Q: What does PBEsol give for the (11-20) surface of Na2ThF6 (space group P-31m) (5.6 Å film)?
A: The ionization energy is 7.92 eV.